Calculations on Hf3TiNi2Si4 in Cm with r2SCAN yield a bulk modulus of 174 GPa.
Calculations on AgNiCl3 (silver nickel chloride) in R-3, #148 with r2SCAN yield a bulk modulus of 52 GPa.
With r2SCAN, we obtain for VMoC2 in R-3m a bulk modulus of 334 GPa.
Calculations on BaSr2Ti2O7 (barium strontium titanium oxide) in I4/mmm, #139 (spin-restricted) with r2SCAN yield a bulk modulus of 150 GPa.
With PBE, we obtain for antifluorite Na2S in Fm-3m a bulk modulus of 28 GPa. As measured, Na2S (Fm-3m) has a bulk modulus of 49.4 GPa (antifluorite, isothermal, literature value used as model input).
Calculations on SmRu2 in P63/mmc with PBE yield a bulk modulus of 160 GPa.
Calculations on MgPt2Zn in P4/mmm with r2SCAN yield a bulk modulus of 163 GPa.
Calculations on Eu3BeON2 in P4/mmm, #123 with r2SCAN yield a bulk modulus of 90 GPa.
Calculations on WMoReC3 in R3 with PBE yield a bulk modulus of 386 GPa.
Calculations on ZrCo2Si5 (zirconium cobalt silicide) in Cmmm, #65 with PBE yield a bulk modulus of 157 GPa.
With r2SCAN+rVV10, we obtain for LiTl2CoCl6 (lithium thallium cobalt chloride) in Fm-3m, #225 a bulk modulus of 36 GPa.
Calculations on Ni2CoO6 (nickel cobalt oxide) in P-31m, #162 with r2SCAN+rVV10 yield a bulk modulus of 85 GPa.
Calculations on Sr4Be3Si5 (strontium beryllium silicide) in P-6m2, #187 (spin-restricted) with r2SCAN yield a bulk modulus of 62 GPa.
With r2SCAN+rVV10, we obtain for CuAlGeSe4 in I-4, #82 a bulk modulus of 46 GPa.
With r2SCAN, we obtain for KRh2As2 (potassium rhodium arsenide) in I4/mmm, #139 a bulk modulus of 53 GPa.
Calculations on OsIrCu2Zn4 in Amm2 with r2SCAN yield a bulk modulus of 179 GPa.
Calculations on Ti2Zn4O (titanium zinc oxide) in P-3m1, #164 with r2SCAN yield a bulk modulus of 120 GPa.
With r2SCAN, we obtain for U2CoOs in P213 a bulk modulus of 222 GPa.
Calculations on La3TlC (lanthanum thallium carbide) in Pm-3m, #221 with r2SCAN yield a bulk modulus of 59 GPa.
Calculations on intermetallic AgAu in I4_1/amd, #141 with r2SCAN yield a bulk modulus of 126 GPa.
With r2SCAN+rVV10, we obtain for Ti3W2O11Cl2 in P-1, #2 a bulk modulus of 55 GPa.
With r2SCAN, we obtain for intermetallic ZrBe2 in P6/mmm, #191 a bulk modulus of 123 GPa.
With r2SCAN, we obtain for OsTeSe in P213 a bulk modulus of 151 GPa.
With r2SCAN, we obtain for Ni6Al3Si (nickel aluminum silicide) in R3m, #160 a bulk modulus of 195 GPa.
With PBE, we obtain for Sc2Ta3C5 (scandium tantalum carbide) in C2/m, #12 a bulk modulus of 258 GPa.
Calculations on B1 ScS (spin-restricted) with PBE yield a bulk modulus of 100 GPa.
Calculations on Cs2PtO2 (cesium platinum oxide) in Immm, #71 with r2SCAN+rVV10 yield a bulk modulus of 66 GPa.
With r2SCAN, we obtain for CsNaRh4As4 in P4/mmm a bulk modulus of 54 GPa.
With r2SCAN+rVV10, we obtain for intermetallic TiZn in P4/mmm, #123 a bulk modulus of 120 GPa.
With r2SCAN+U, we obtain for Mo2O5 (molybdenum oxide) in Cmmm, #65 a bulk modulus of 216 GPa.
Calculations on intermetallic HfTa2V6 in Imma, #74 with PBE yield a bulk modulus of 175 GPa.
Calculations on LuCuS2 (lutetium copper sulfide) in Pnma, #62 with r2SCAN yield a bulk modulus of 80 GPa.